Computed values

formula  case  theory  remark  result
SiO₂(101) surface (α-cristobalite) bearing 4.9 OH/nm² as single silanols  reaction O-Cu(dmap)* + H2O → O-Cu(OH)* + Hdmap (co-reactant's ligand exchange; following O-H* + Cu(dmap)2 → O-Cu(dmap)* + Hdmap; the grafted Cu is bonded to one O and one OH of the surface; dmap = 1-dimethylamino-2-propoxo), surface cell area 1.63 nm²  r²SCAN+rVV10  not checked against measurements; the reference surface relaxed to a lower form  binding energy before reaction (negative if bound) -0.74 eV; reaction energy ΔE, separated reactants → separated products 1.44 eV; reaction energy ΔE, separated reactants → adsorbed products (before desorption) -0.12 eV; energy of desorption of the gaseous product 1.55 eV
Ni(CH₂CHCH₂)₂ on Ni/Si-terminated NiSi(111) with 1.7 preadsorbed CH₂CHCH₂ per nm²  1.16 nm² surface supercell  rev-vdW-DF2  this method missed its lab check on clean surfaces; the layer rearranges into a higher form than its reference, and a lower one may exist; it binds differently on the clean surface  E_ads − E_ads(clean surface), positive if weaker 1.07 eV
a free-standing (101) film of 6 cation layers cut from polar orthorhombic (Pmn21) HfO2  indexed on a 3.4 × 5.1 × 3.8 Å cell, with 1 H2O taken up on each face per 26 Å² cell, faces named by its polarization as cut  HSE06 on r²SCAN+rVV10 geometries  not checked against measurements; the film left that phase as it relaxed, and what it became depends on the search; sensitive to the arrangement of H; the k-mesh can miss a band edge  ionisation energy of the positively polarised face 7.44 eV; ionisation potential at the negatively polarised face 7.78 eV; χ (P⁺ surface) 1.52 eV; depth of the conduction band minimum below the vacuum level of the negative polar face 1.86 eV; calculated bandgap energy (counting any surface states) 5.92 eV
B at the Σ3 (112)[1-10] symmetric tilt grain boundary in fcc Cu  interstitial, 6.39 solute atoms per nm²  r2SCAN  the solute changed the boundary's structure  minimum B-Cu distance 2.07 Å; minimum B-B distance 2.53 Å; Bader charge on the boron solute -0.27 e; expansion normal to the boundary relative to the clean boundary 0.35 Å